Calculated properties

r²SCAN+SOC gives electrons in Sn2SeS3 (Pm) a S at carrier concentration 1e+18 cm⁻³ and T = 300 K of -548 μV K⁻¹, a S at carrier concentration 1e+19 cm⁻³ and T = 300 K of -352 μV K⁻¹, a S at carrier concentration 1e+20 cm⁻³ and T = 300 K of -169 μV K⁻¹ and a S at carrier concentration 1e+21 cm⁻³ and T = 300 K of -49 μV K⁻¹.

HSE06+SOC predicts that valence-band holes in In2Sr (P6_3/mmc) has a S at carrier concentration 1e+18 cm⁻³ and T = 300 K of -22 μV K⁻¹, a S at carrier concentration 1e+19 cm⁻³ and T = 300 K of -22 μV K⁻¹, a S at carrier concentration 1e+20 cm⁻³ and T = 300 K of -18 μV K⁻¹ and a S at carrier concentration 1e+21 cm⁻³ and T = 300 K of 15 μV K⁻¹.

r²SCAN+SOC gives negative charge carriers (e⁻) in Cr2O8RbSc (C2/m) a S at carrier concentration 1e+18 cm⁻³ and T = 300 K of -583 μV K⁻¹, a S at carrier concentration 1e+19 cm⁻³ and T = 300 K of -386 μV K⁻¹, a S at carrier concentration 1e+20 cm⁻³ and T = 300 K of -198 μV K⁻¹ and a S at carrier concentration 1e+21 cm⁻³ and T = 300 K of -77 μV K⁻¹.

HSE06+SOC gives valence-band holes in Au3NbSe2Te2 (Cmm2) a S at carrier concentration 1e+18 cm⁻³ and T = 300 K of 353 μV K⁻¹, a S at carrier concentration 1e+19 cm⁻³ and T = 300 K of 171 μV K⁻¹, a S at carrier concentration 1e+20 cm⁻³ and T = 300 K of 64 μV K⁻¹ and a S at carrier concentration 1e+21 cm⁻³ and T = 300 K of 39 μV K⁻¹.

HSE06+SOC predicts that valence-band holes in O4SSn (Pnma) has a S at carrier concentration 1e+18 cm⁻³ and T = 300 K of 635 μV K⁻¹, a S at carrier concentration 1e+19 cm⁻³ and T = 300 K of 437 μV K⁻¹, a S at carrier concentration 1e+20 cm⁻³ and T = 300 K of 244 μV K⁻¹ and a S at carrier concentration 1e+21 cm⁻³ and T = 300 K of 84 μV K⁻¹.

r²SCAN+SOC predicts that negative charge carriers (e⁻) in ordered Cd0.5Zn0.5SnSb2 (I-4) (remark: The undoped crystal's own electrons and holes change the coefficient by 10 μV/K or more up to 10¹⁸ per cm³ at 300 K, up to 10¹⁹ at 600 K and up to 10¹⁹ at 900 K, and the second set's often at heavier doping and lower temperature too. Those values hang on the gap, and on giving electrons and holes the same relaxation time. r2SCAN usually makes a gap too narrow) has a S at carrier concentration 1e+18 cm⁻³ and T = 300 K of -136 μV K⁻¹, a S at carrier concentration 1e+19 cm⁻³ and T = 300 K of -124 μV K⁻¹ and a S at carrier concentration 1e+20 cm⁻³ and T = 300 K of -63 μV K⁻¹.

r²SCAN+SOC predicts that electrons in KCa4(BO3)3 (Ama2) has a S at carrier concentration 1e+18 cm⁻³ and T = 300 K of -418 μV K⁻¹, a S at carrier concentration 1e+19 cm⁻³ and T = 300 K of -227 μV K⁻¹, a S at carrier concentration 1e+20 cm⁻³ and T = 300 K of -77 μV K⁻¹ and a S at carrier concentration 1e+21 cm⁻³ and T = 300 K of -43 μV K⁻¹.

HSE06+SOC gives valence-band holes in Ca3O6U (R-3) a S at carrier concentration 1e+18 cm⁻³ and T = 300 K of 629 μV K⁻¹, a S at carrier concentration 1e+19 cm⁻³ and T = 300 K of 432 μV K⁻¹, a S at carrier concentration 1e+20 cm⁻³ and T = 300 K of 240 μV K⁻¹ and a S at carrier concentration 1e+21 cm⁻³ and T = 300 K of 91 μV K⁻¹.

r²SCAN+SOC predicts that valence-band holes in rhombohedral AlBiO3 (R3c) has a S at carrier concentration 1e+18 cm⁻³ and T = 300 K of 756 μV K⁻¹, a S at carrier concentration 1e+19 cm⁻³ and T = 300 K of 558 μV K⁻¹, a S at carrier concentration 1e+20 cm⁻³ and T = 300 K of 362 μV K⁻¹ and a S at carrier concentration 1e+21 cm⁻³ and T = 300 K of 182 μV K⁻¹.

r²SCAN+SOC gives electrons in Ba2VO2F5 (P-1) (remark: The electrons are so heavy that they may hop rather than move in bands, which the calculation assumes) a S at carrier concentration 1e+18 cm⁻³ and T = 300 K of -777 μV K⁻¹, a S at carrier concentration 1e+19 cm⁻³ and T = 300 K of -579 μV K⁻¹, a S at carrier concentration 1e+20 cm⁻³ and T = 300 K of -380 μV K⁻¹ and a S at carrier concentration 1e+21 cm⁻³ and T = 300 K of -175 μV K⁻¹.

HSE06+SOC gives valence-band holes in MgSe4Y2 spinel a S at carrier concentration 1e+18 cm⁻³ and T = 300 K of 526 μV K⁻¹, a S at carrier concentration 1e+19 cm⁻³ and T = 300 K of 329 μV K⁻¹, a S at carrier concentration 1e+20 cm⁻³ and T = 300 K of 149 μV K⁻¹ and a S at carrier concentration 1e+21 cm⁻³ and T = 300 K of 42 μV K⁻¹.

HSE06+SOC predicts that valence-band holes in Cl6Cs2LiSc (R-3m) has a S at carrier concentration 1e+18 cm⁻³ and T = 300 K of 628 μV K⁻¹, a S at carrier concentration 1e+19 cm⁻³ and T = 300 K of 432 μV K⁻¹, a S at carrier concentration 1e+20 cm⁻³ and T = 300 K of 253 μV K⁻¹ and a S at carrier concentration 1e+21 cm⁻³ and T = 300 K of 144 μV K⁻¹.

HSE06+SOC gives holes in Li2Pt(OH)6 (P-3) (remark: The holes are so heavy that they may hop rather than move in bands, which the calculation assumes) a S at carrier concentration 1e+18 cm⁻³ and T = 300 K of 815 μV K⁻¹, a S at carrier concentration 1e+19 cm⁻³ and T = 300 K of 616 μV K⁻¹, a S at carrier concentration 1e+20 cm⁻³ and T = 300 K of 418 μV K⁻¹ and a S at carrier concentration 1e+21 cm⁻³ and T = 300 K of 218 μV K⁻¹.

r²SCAN+SOC gives valence-band holes in Bi2Ni4Sb2Zr3 (I-42m) (remark: The undoped crystal's own electrons and holes change the coefficient by 10 μV/K or more up to 10¹⁸ per cm³ at 600 K and up to 10¹⁹ at 900 K, and the second set's often at heavier doping and lower temperature too. Those values, of which some even have their sign reversed, hang on the gap, and on giving electrons and holes the same relaxation time. HSE06 gives these bands a gap of 0.59 eV) a S at carrier concentration 1e+18 cm⁻³ and T = 300 K of 542 μV K⁻¹, a S at carrier concentration 1e+19 cm⁻³ and T = 300 K of 344 μV K⁻¹, a S at carrier concentration 1e+20 cm⁻³ and T = 300 K of 149 μV K⁻¹ and a S at carrier concentration 1e+21 cm⁻³ and T = 300 K of 39 μV K⁻¹.

HSE06+SOC gives negative charge carriers (e⁻) in N4Ti2Zr (Cmcm) a S at carrier concentration 1e+18 cm⁻³ and T = 300 K of -4 μV K⁻¹, a S at carrier concentration 1e+19 cm⁻³ and T = 300 K of -5 μV K⁻¹, a S at carrier concentration 1e+20 cm⁻³ and T = 300 K of -19 μV K⁻¹ and a S at carrier concentration 1e+21 cm⁻³ and T = 300 K of -16 μV K⁻¹.

HSE06+SOC predicts that negative charge carriers (e⁻) in Se2Te (P-3m1) has a S at carrier concentration 1e+18 cm⁻³ and T = 300 K of -178 μV K⁻¹, a S at carrier concentration 1e+19 cm⁻³ and T = 300 K of -70 μV K⁻¹ and a S at carrier concentration 1e+20 cm⁻³ and T = 300 K of -37 μV K⁻¹.

HSE06+SOC gives valence-band holes in ordered CdTe0.5Se0.5 (P-4m2) a S at carrier concentration 1e+18 cm⁻³ and T = 300 K of 414 μV K⁻¹, a S at carrier concentration 1e+19 cm⁻³ and T = 300 K of 237 μV K⁻¹, a S at carrier concentration 1e+20 cm⁻³ and T = 300 K of 114 μV K⁻¹ and a S at carrier concentration 1e+21 cm⁻³ and T = 300 K of 33 μV K⁻¹.

r²SCAN+SOC gives negative charge carriers (e⁻) in ordered Sr0.5Ca1.5Sn (Pmc2_1) (remark: The undoped crystal's own electrons and holes change the coefficient by 10 μV/K or more up to 10¹⁸ per cm³ at 600 K and up to 10¹⁹ at 900 K, and the second set's often at heavier doping and lower temperature too. Those values hang on the gap, and on giving electrons and holes the same relaxation time. r2SCAN usually makes a gap too narrow. HSE06 gives these bands a gap of 0.57 eV) a S at carrier concentration 1e+18 cm⁻³ and T = 300 K of -373 μV K⁻¹, a S at carrier concentration 1e+19 cm⁻³ and T = 300 K of -192 μV K⁻¹, a S at carrier concentration 1e+20 cm⁻³ and T = 300 K of -99 μV K⁻¹ and a S at carrier concentration 1e+21 cm⁻³ and T = 300 K of -44 μV K⁻¹.

r²SCAN+SOC gives negative charge carriers (e⁻) in Br2K4O (I4/mmm) a S at carrier concentration 1e+18 cm⁻³ and T = 300 K of -382 μV K⁻¹, a S at carrier concentration 1e+19 cm⁻³ and T = 300 K of -194 μV K⁻¹ and a S at carrier concentration 1e+20 cm⁻³ and T = 300 K of -59 μV K⁻¹.

r²SCAN+SOC gives electrons in CsH2PO4 (P21) a S at carrier concentration 1e+18 cm⁻³ and T = 300 K of -398 μV K⁻¹, a S at carrier concentration 1e+19 cm⁻³ and T = 300 K of -208 μV K⁻¹ and a S at carrier concentration 1e+20 cm⁻³ and T = 300 K of -66 μV K⁻¹.

HSE06+SOC gives valence-band holes in Ba2MgP2 (Ibam) a S at carrier concentration 1e+18 cm⁻³ and T = 300 K of 420 μV K⁻¹, a S at carrier concentration 1e+19 cm⁻³ and T = 300 K of 235 μV K⁻¹, a S at carrier concentration 1e+20 cm⁻³ and T = 300 K of 131 μV K⁻¹ and a S at carrier concentration 1e+21 cm⁻³ and T = 300 K of 56 μV K⁻¹.

r²SCAN+SOC gives negative charge carriers (e⁻) in C12H24CaCl2N6O7 (C2) (remark: The electrons are so heavy that they may hop rather than move in bands, which the calculation assumes) a S at carrier concentration 1e+18 cm⁻³ and T = 300 K of -753 μV K⁻¹, a S at carrier concentration 1e+19 cm⁻³ and T = 300 K of -555 μV K⁻¹, a S at carrier concentration 1e+20 cm⁻³ and T = 300 K of -356 μV K⁻¹ and a S at carrier concentration 1e+21 cm⁻³ and T = 300 K of -149 μV K⁻¹.

r²SCAN+SOC gives valence-band holes in trigonal GeSb2Te4 (remark: The undoped crystal's own electrons and holes change the coefficient by 10 μV/K or more up to 10¹⁸ per cm³ at 300 K, up to 10¹⁹ at 600 K and up to 10²⁰ at 900 K, and the second set's often at heavier doping and lower temperature too. Those values hang on the gap, and on giving electrons and holes the same relaxation time. r2SCAN usually makes a gap too narrow. HSE06 gives these bands a gap of 0.21 eV) a S at carrier concentration 1e+18 cm⁻³ and T = 300 K of 167 μV K⁻¹, a S at carrier concentration 1e+19 cm⁻³ and T = 300 K of 145 μV K⁻¹, a S at carrier concentration 1e+20 cm⁻³ and T = 300 K of 113 μV K⁻¹ and a S at carrier concentration 1e+21 cm⁻³ and T = 300 K of 33 μV K⁻¹.

r²SCAN+SOC gives valence-band holes in Ag2CdS2Se2Si (C2) (remark: The undoped crystal's own electrons and holes change the coefficient by 10 μV/K or more up to 10¹⁸ per cm³ at 900 K, and the second set's often at heavier doping and lower temperature too. Those values hang on the gap, and on giving electrons and holes the same relaxation time. r2SCAN usually makes a gap too narrow. HSE06 gives these bands a gap of 1.70 eV) a S at carrier concentration 1e+18 cm⁻³ and T = 300 K of 574 μV K⁻¹, a S at carrier concentration 1e+19 cm⁻³ and T = 300 K of 377 μV K⁻¹, a S at carrier concentration 1e+20 cm⁻³ and T = 300 K of 187 μV K⁻¹ and a S at carrier concentration 1e+21 cm⁻³ and T = 300 K of 60 μV K⁻¹.

HSE06+SOC predicts that valence-band holes in AgCuGaInTe4 (I-4) has a S at carrier concentration 1e+18 cm⁻³ and T = 300 K of 420 μV K⁻¹, a S at carrier concentration 1e+19 cm⁻³ and T = 300 K of 237 μV K⁻¹, a S at carrier concentration 1e+20 cm⁻³ and T = 300 K of 91 μV K⁻¹ and a S at carrier concentration 1e+21 cm⁻³ and T = 300 K of 29 μV K⁻¹.

r²SCAN+SOC gives negative charge carriers (e⁻) in ordered Sr0.75Ca0.25O (Pm-3m) a S at carrier concentration 1e+18 cm⁻³ and T = 300 K of -525 μV K⁻¹, a S at carrier concentration 1e+19 cm⁻³ and T = 300 K of -328 μV K⁻¹, a S at carrier concentration 1e+20 cm⁻³ and T = 300 K of -147 μV K⁻¹ and a S at carrier concentration 1e+21 cm⁻³ and T = 300 K of -37 μV K⁻¹.

r²SCAN+SOC gives valence-band holes in AlB6O18ScSr6 (R-3) (remark: The holes are so heavy that they may hop rather than move in bands, which the calculation assumes) a S at carrier concentration 1e+18 cm⁻³ and T = 300 K of 792 μV K⁻¹, a S at carrier concentration 1e+19 cm⁻³ and T = 300 K of 594 μV K⁻¹, a S at carrier concentration 1e+20 cm⁻³ and T = 300 K of 395 μV K⁻¹ and a S at carrier concentration 1e+21 cm⁻³ and T = 300 K of 196 μV K⁻¹.

HSE06+SOC predicts that negative charge carriers (e⁻) in SSb2Se2 (R3m) has a S at carrier concentration 1e+18 cm⁻³ and T = 300 K of -327 μV K⁻¹, a S at carrier concentration 1e+19 cm⁻³ and T = 300 K of -148 μV K⁻¹ and a S at carrier concentration 1e+20 cm⁻³ and T = 300 K of -53 μV K⁻¹.

r²SCAN+SOC gives valence-band holes in SnSr4Te5 (I4/mmm) (remark: The undoped crystal's own electrons and holes change the coefficient by 10 μV/K or more up to 10¹⁸ per cm³ at 900 K, and the second set's often at heavier doping and lower temperature too. Those values hang on the gap, and on giving electrons and holes the same relaxation time. r2SCAN usually makes a gap too narrow. HSE06 gives these bands a gap of 1.08 eV) a S at carrier concentration 1e+18 cm⁻³ and T = 300 K of 393 μV K⁻¹, a S at carrier concentration 1e+19 cm⁻³ and T = 300 K of 196 μV K⁻¹, a S at carrier concentration 1e+20 cm⁻³ and T = 300 K of 41 μV K⁻¹ and a S at carrier concentration 1e+21 cm⁻³ and T = 300 K of 36 μV K⁻¹.

HSE06+SOC predicts that negative charge carriers (e⁻) in Ba2OP2Sr2 (I4/mmm) has a S at carrier concentration 1e+18 cm⁻³ and T = 300 K of -355 μV K⁻¹, a S at carrier concentration 1e+19 cm⁻³ and T = 300 K of -171 μV K⁻¹ and a S at carrier concentration 1e+20 cm⁻³ and T = 300 K of -51 μV K⁻¹.

HSE06+SOC gives negative charge carriers (e⁻) in C24H20BRb (I-42m) a S at carrier concentration 1e+18 cm⁻³ and T = 300 K of -626 μV K⁻¹, a S at carrier concentration 1e+19 cm⁻³ and T = 300 K of -429 μV K⁻¹, a S at carrier concentration 1e+20 cm⁻³ and T = 300 K of -235 μV K⁻¹ and a S at carrier concentration 1e+21 cm⁻³ and T = 300 K of -63 μV K⁻¹.

r²SCAN+SOC predicts that negative charge carriers (e⁻) in Ba3O9Pt2Zr (P6_3/mmc) (remark: The electrons are so heavy that they may hop rather than move in bands, which the calculation assumes) has a S at carrier concentration 1e+18 cm⁻³ and T = 300 K of -724 μV K⁻¹, a S at carrier concentration 1e+19 cm⁻³ and T = 300 K of -526 μV K⁻¹, a S at carrier concentration 1e+20 cm⁻³ and T = 300 K of -331 μV K⁻¹ and a S at carrier concentration 1e+21 cm⁻³ and T = 300 K of -152 μV K⁻¹.